Simulation summary

PET-OMat-S+D3(BJ) (machine-learned potential) predicts that SbAs3Se6 (Pmc2_1) has a bulk modulus of 27 GPa.

HSE06 hybrid DFT gives Cd substituting for Si in 3C-SiC (F-43m) (1 in 27) a substitution energy of 6.60 eV.